Formula, Space group, Functional, Theoretical band gap [eV]
Cr2FeS4, "C2/m, #12", hybrid DFT (HSE06), 1.58